Calculated properties

a mean-field microkinetic model on r²SCAN+rVV10//rev-vdW-DF2 (worse than guessing on published processes) run on Ir thermal ALD on Ir(111) with IrH(PF3)4 as the precursor and H2O as the co-reactant, doses: 10 Pa for 2 s then 100 Pa for 10 s, with 5 s purges (remark: this model missed its lab check; no growth of Ir, with solid Ir2P favoured; that may be false, as this functional puts deposition too far uphill; not yet steady) finished: net per-cycle Ir growth at 300 °C = 0.065 atoms/nm²